| Compound | Symmetry | System | Functional | Mean tensile surface stress (τ_11 + τ_22)/2 [N/m] |
|---|---|---|---|---|
| Pr4Bi3 | #220 | (100)-oriented surface, outermost layer half a layer of Bi, subsurface 2 Pr | r²SCAN+rVV10 | 0.3 |
| Gd2CCl | #166 | (10-14)-oriented surface, outermost layer Gd, subsurface CCl | DFT-r2SCAN | 1.3 |
| Zn2Sn2As3P | #5 | (001)-oriented surface, outermost layer half a layer of As, subsurface Zn | r²SCAN+rVV10 | 1.4 |
| Zn5Te4S | #44 | (010)-oriented surface, outermost layer Zn, subsurface Te, Te, Zn and ZnS | r²SCAN+rVV10 | 0.4 |
| Ti2In5 | #127 | (310)-oriented surface, outermost layer In, subsurface Ti | DFT-r2SCAN | 1.3 |
| Ce5Tl3 | #140 | (101)-oriented surface, outermost layer Ce, subsurface Tl | DFT-r2SCAN | 0.4 |
| Y2NiAs2 | #194 | (10-14)-oriented surface, outermost layer As, subsurface Y | DFT-r2SCAN | 1.2 |
| Ga2Se3 | #109 | (110)-oriented surface, outermost layer half a layer of Ga2Se2, subsurface Se | r²SCAN+rVV10 | 0.0 |
| tetragonal InTe | #140 | (100)-oriented surface, outermost layer Te, subsurface 2 In | r²SCAN+rVV10 | 0.3 |
| ZnInAlO4 | Cmcm | (110) surface, ending in ZnAl over O | DFT-r2SCAN | -0.4 |
| MgZnSe2 | #122 | (110)-oriented surface, outermost layer MgZnSe2, subsurface MgZnSe2 | r²SCAN+rVV10 | 0.2 |
| MgCd3Te4 | #38 | (010)-oriented surface, outermost layer half a layer of Cd2Te2, subsurface MgCdTe2 | r²SCAN+rVV10 | 0.2 |
| Ni2Ga | #194 | (10-10)-oriented surface, outermost layer half a layer of Ni, subsurface NiGa | DFT-r2SCAN | 2.2 |
| LiBa2ReN4 | #11 | (10-1)-oriented surface, outermost layer Ba, subsurface Li | DFT-r2SCAN | 0.8 |
| YNi3Al9 | #155 | (0001)-oriented surface, outermost layer half a layer of Al, subsurface 3 Al and 3 Ni | DFT-r2SCAN | -0.4 |
| Y3Co4B4N3 | I4/mmm | (101) surface, ending in half a plane of Y over Co, B, N and Y | DFT-r2SCAN | 2.1 |
| CaGaN | #129 | (110)-oriented surface, outermost layer CaGaN, subsurface CaGaN | DFT-r2SCAN | 1.4 |
| Lu2In | #194 | (10-10)-oriented surface, outermost layer LuIn, subsurface 2 Lu | DFT-r2SCAN | 1.5 |
| Zn2WO4 | #15 | (110)-oriented surface, outermost layer Zn, subsurface O | r²SCAN+U | -0.7 |
| SrAg2Al5 | #71 | (103)-oriented surface, outermost layer Ag, subsurface 2 Al | DFT-r2SCAN | 0.9 |
| GaAl3Sb4 | P-43m | (100) surface, ending in half a plane of GaAl over 2 Sb | r²SCAN+rVV10 | 1.1 |
| Sr2LaPt | #129 | (100)-oriented surface, outermost layer Sr2LaPt, subsurface Sr2LaPt | DFT-r2SCAN | 0.1 |
| FeTe2 | Pa-3 | (100) surface, ending in half a plane of Fe over Te | DFT-r2SCAN | 0.4 |
| Ta2MoO6 | #12 | (110)-oriented surface, outermost layer O, subsurface O and Ta | DFT-r2SCAN | -0.1 |